Simulation summary

Ru(0001) (clean) vs. a-Ta$_2$O$_5$ (4.7 OH nm⁻²), initial uptake of tris(acetylacetonato)ruthenium with no inhibitor, at 10 Pa precursor
functional: transition-state theory on rev-vdW-DF2//r2SCAN+rVV10 (no better than guessing on published processes)
remark: this method missed its lab check on sticking probabilities; first steps on ideal surfaces, not a film's selectivity; one patch of a glass that a learned potential made; the limits are for a further step that takes 1 s or no time; the slab has a lower form; this approach missed its lab check on selectivity; uptake on Ru(0001) may be too high
lower limit of log10 of the uptake rate on Ru(0001) over that on Ta2O5 (150 °C): 0.0
upper limit of log10 of the uptake rate on Ru(0001) over that on Ta2O5 (150 °C): 8.6